We ran HSE06 on a random alloy of TaVO5 (C2/c) and found that its calculated band gap with SOC is 3.04 eV.
When a random solid solution of Ge(Se$_{0.104}$S$_{0.896}$)$_2$ (Fdd2, orthorhombic) is calculated with HSE06, the calculated band gap with SOC is 3.16 eV.